Computed values

crystal	case	theory	remark	result
the gas-phase ligand exchange Mo((CH3)3CN)2(N(CH3)2)2 + AlH(CH3)2 → MoH((CH3)3CN)2(N(CH3)2) + Al(N(CH3)2)(CH3)2	-	ωB97M-V//ωB97X-D3(BJ)	not checked against measurements	H(products) − H(reactants) at 298 K -47.9 kJ/mol; reaction free energy ΔG at 100 °C and 1 bar -45.2 kJ/mol; reaction free energy ΔG at 200 °C and 1 bar -45.4 kJ/mol; reaction free energy ΔG at 300 °C and 1 bar -45.7 kJ/mol; reaction free energy ΔG at 400 °C and 1 bar -46.1 kJ/mol
non-crystalline Ga-Zn oxide of metal composition Ga:Zn = 1:5	O atom (bonded to 1 Ga and 2 Zn at 1.84 to 1.96 Å) (the higher in coupling of 2 such), melt-quench model no. 4, without defects	r2SCAN meta-GGA	such values missed their lab check; a learned potential made the glass	¹⁷O quadrupolar coupling constant C_Q 5.59 MHz; quadrupolar asymmetry parameter ηQ 0.48